- cubic Zn3CuS4 (No. 215), under uniaxial strain of +1% in the [111] direction: r2SCAN electronic DOS in a window of about ±0.2 eV centered on the Fermi energy 0.622 states/eV per atom, strain-induced change in total energy 0.582 meV atom⁻¹, uniaxial stress σ (positive in tension) 0.978 GPa
- Mn2Ni3Au3 (Pmmm): LDA electronic DOS in a window of about ±0.2 eV centered on the Fermi energy 0.264 states/eV per atom, largest single-site spin moment (m_max) 3.563 Bohr magnetons
- L21 Ni2CuSn, under uniaxial strain of +2% in the [110] direction: r2SCAN electronic DOS in a window of about ±0.2 eV centered on the Fermi energy 0.539 states/eV per atom, Fermi-surface average of v_F 6.194 10⁵ m/s, strain-induced change in total energy 0.734 meV atom⁻¹, uniaxial stress σ (positive in tension) 0.673 GPa
- tetragonal FeCuGa2 (No. 123), under uniaxial strain of -2.4% in the [001] direction: PBEsol electronic DOS in a window of about ±0.2 eV centered on the Fermi energy 0.562 states/eV per atom, Fermi-surface average of v_F 4.166 10⁵ m/s, spin polarization P close to the Fermi level -31.55 %, largest single-site spin moment (m_max) 1.445 Bohr magnetons, E_MAE (easy axis > 0) 0.045 meV atom⁻¹, K_u 0.580 MJ/m³
- BaAuGa2 (Cmcm), on the lattice of BaCuGa2: PBEsol electronic DOS in a window of about ±0.2 eV centered on the Fermi energy 0.408 states/eV per atom, VRH shear modulus G 24.77 GPa, E_Hill 66.99 GPa, polycrystalline Poisson's ratio ν (Hill average) 0.352, polycrystalline P-wave velocity 3.489 km/s, S-wave velocity of the polycrystalline material 1.666 km/s
- hexagonal InBi2 (No. 191), under uniaxial strain of +1.6% in the [1-100] direction: rev-vdW-DF2 electronic DOS in a window of about ±0.2 eV centered on the Fermi energy 0.509 states/eV per atom, Fermi-surface average of v_F 10.11 10⁵ m/s
- V2CrMn (P4/mmm): MS-B86bl electronic DOS in a window of about ±0.2 eV centered on the Fermi energy 0.611 states/eV per atom, Fermi-surface average of v_F 4.345 10⁵ m/s
- rhombohedral LaYSbBi (No. 160), +2% strain along the [11-20] axis, no transverse cell relaxation: HISS+SOC electronic DOS in a window of about ±0.2 eV centered on the Fermi energy 0.103 states/eV per atom
- tetragonal ZrGe2 (No. 139): r2SCAN electronic DOS in a window of about ±0.2 eV centered on the Fermi energy 0.898 states/eV per atom, Fermi-surface average of v_F 4.345 10⁵ m/s, energy relative to the P6222 phase 205.0 meV atom⁻¹
- orthorhombic Pt3Co3Al2 (No. 47): r2SCAN+rVV10 electronic DOS in a window of about ±0.2 eV centered on the Fermi energy 0.502 states/eV per atom, spin polarization P close to the Fermi level -61.12 %, largest single-site spin moment (m_max) 1.834 Bohr magnetons
- MoAs2 (C2/m), +2.4% biaxial strain in the (001) plane: SCAN+rVV10 electronic DOS in a window of about ±0.2 eV centered on the Fermi energy 0.400 states/eV per atom
- orthorhombic CoPdNi3 (No. 44), under uniaxial strain of -1.2% in the [001] direction: PBEsol electronic DOS in a window of about ±0.2 eV centered on the Fermi energy 1.337 states/eV per atom, spin polarization P close to the Fermi level -76.39 %, largest single-site spin moment (m_max) 1.797 Bohr magnetons, strain-induced change in total energy 1.218 meV atom⁻¹, uniaxial stress σ (positive in tension) -2.954 GPa